[r2SCAN+D3(BJ)] ZnInAlTe4 (space group I-4), Hf substituting for In, 1 in 5 (remark: doubtful: it includes the strain energy of another functional's geometry): substitution energy E_sub = 0.6 eV
[r2SCAN+SOC] TiSi4C5 (space group Imm2), N substituting for C (next to 4 Si), 1 in 25 (remark: doubtful: it includes the strain energy of another functional's geometry): substitution energy E_sub = -0.8 eV
[PBEsol] intermetallic VWRhPt (space group #47), copper at the platinum position, site fraction 1/8: substitution energy E_sub = 1.5 eV
[r²SCAN] intermetallic MgRh₂Pt (space group #123), cadmium at the magnesium position, site fraction 1/8: substitution energy E_sub = 1.3 eV
[PBEsol] cubic spinel zinc gallate, hafnium at the gallium position, site fraction 1/8: substitution energy E_sub = -1.9 eV
[HSE06] Sr₂Rh₄CuSb₃ (strontium rhodium copper antimonide) (space group #21), cobalt at the rhodium position (site 1 of 3), site fraction 1/12 (remark: doubtful: it includes the strain energy of another functional's geometry): substitution energy E_sub = 1.3 eV
[r²SCAN] LaCo2BP (space group I4mm), Y substituting for La, 1 in 5: substitution energy E_sub = 0.1 eV
[AM05] BiAlF6 (space group R-3), Hf substituting for Bi, 1 in 4 (remark: doubtful: it includes the strain energy of another functional's geometry): substitution energy E_sub = -3.7 eV